DFT results

rubidium calcium uranium bromide RbCaUBr₆ (P3̄1c) by HSE → calculated E_g (direct) 3.30 eV
Fr2KCdF6 (Fm-3m) by HSE → calculated E_g (direct) 0.44 eV